We ran hybrid DFT (HSE06) on 2H-SnS2 (space group P-3m1) (remark: or more) and found that its least vertical distance from the electrons' band to the next, near its edge, in HSE06 is 3 eV.
We ran hybrid DFT (HSE06) on Al6Sr6LiSbO18 (space group #148) (carriers: electrons) and found that its least vertical distance from the electrons' band to the next, near its edge, in HSE06 is 2.06 eV and its least vertical distance from the electrons' band to the next, near its edge, in HSE06, up to 5 eV is 2.06 eV.
We ran hybrid DFT (HSE06) on ZnGaO4B (space group #62) (carriers: electrons) and found that its least vertical distance from the electrons' band to the next, near its edge, in HSE06 is 1.85 eV and its least vertical distance from the electrons' band to the next, near its edge, in HSE06, up to 5 eV is 1.85 eV.
We ran hybrid DFT (HSE06) on Sr7Al6HfO18 (space group R-3) (carriers: electrons) and found that its least vertical distance from the electrons' band to the next, near its edge, in HSE06 is 1.19 eV and its least vertical distance from the electrons' band to the next, near its edge, in HSE06, up to 5 eV is 1.19 eV.
We ran hybrid DFT (HSE06) on MgZnGeO4 (space group P4122) (carriers: electrons) and found that its least vertical distance from the electrons' band to the next, near its edge, in HSE06 is 2.3 eV and its least vertical distance from the electrons' band to the next, near its edge, in HSE06, up to 5 eV is 2.30 eV.
We ran hybrid DFT (HSE06) on α-PbF2 (space group #62) (carriers: both) and found that its least vertical distance from the electrons' band to the next, near its edge, in HSE06 is 0.11 eV, its least vertical distance from the electrons' band to the next, near its edge, in HSE06, up to 5 eV is 0.11 eV, its hole mass in HSE06, in the lightest direction is 1.37 mₑ, its hole mass in HSE06, in the heaviest direction is 1.95 mₑ, its density-of-states mass of the holes in HSE06 is 2.57 mₑ and its assured density-of-states mass of the holes in HSE06 is 2.57 mₑ.
We ran hybrid DFT (HSE06) on HgK2SiO4 (space group #82) and found that its least vertical distance from the electrons' band to the next, near its edge, in HSE06 is 3.94 eV.
When SrLiSb (space group #62) (carriers: electrons) is calculated with hybrid DFT (HSE06), the least vertical distance from the electrons' band to the next, near its edge, in HSE06 is 0.00 eV, the least vertical distance from the electrons' band to the next, near its edge, in HSE06, up to 5 eV is 0.00 eV and the limited density-of-states mass of the electrons in HSE06 is 0.58 mₑ.